DFT results

| formula | symmetry | case | method | result |
|---|---|---|---|---|
| Sc6O | P-31m | (0001) surface, ending in half a plane of O over 3 Sc | r2SCAN | tensile surface stress averaged over directions 0.0 N/m |
| beta-silicon nitride | - | oxygen-oxygen pair ($\mathrm{O_{N}}$–$\mathrm{O_{i}}$) | HSE06 | binding energy (positive if they attract) (O_N(+1) + O_i(-1) → O_N–O_i(0)) 2.23 eV |